crystal  symmetry  functional  remark  result
TiIr₂In  Fm-3m  r2SCAN+rVV10  -  density of states within about 0.2 eV of the Fermi energy 1.166 states/eV per atom; Fermi velocity averaged over the Fermi surface 2.106 10⁵ m/s
Pb₂SnS₂Te  P-3m1  r²SCAN  without LO-TO splitting  highest optical phonon frequency at Γ 217 1/cm
Ta₂HfVN₄  P4mm  r²SCAN  -  V/N 10.5 Å3/atom
In₅Al₂As₄Sb₃  R3m  PBEsol  -  V/N 29.3 Å3/atom
VWB₄  Immm  PBEsol  -  density of states within about 0.2 eV of the Fermi energy 0.454 states/eV per atom; VRH shear modulus G 201.3 GPa; Young's modulus (Voigt–Reuss–Hill average) 499.9 GPa; polycrystalline Poisson's ratio ν (Hill average) 0.242; aggregate compressional wave velocity VP 7.938 km/s; vt (polycrystal) 4.632 km/s
Fr2CuAgTiTe4  C222  r²SCAN  -  formation energy from the elements -0.85 eV atom⁻¹
Ta4C2Se2TeS  Cm  r2SCAN+rVV10  -  density of states within about 0.4 eV of the Fermi energy 0.205 states/eV per atom; ΔE_mix vs. P3m1 Ta₂CSeTe and P3m1 Ta₂CSeS 0.114 meV/atom
RhPdZnGe  P4mm  PET-OMat-S (machine-learned potential)  -  V/N 14.6 Å3/atom